Calculations on UCdNAs (R-3m) with DFT (PBEsol) yield a density of states within about 0.2 eV of the Fermi energy of 1.097 states/eV per atom and a spin polarization near EF of 70.17 %. With HSE06 hybrid DFT, we obtain for MgNb₂Rh₃ (P4/mmm) (remark: doubtful: the average over energy may be far from the value at the Fermi level itself, and can even change the other way) a density of states within about 0.2 eV of the Fermi energy of 0.704 states/eV per atom.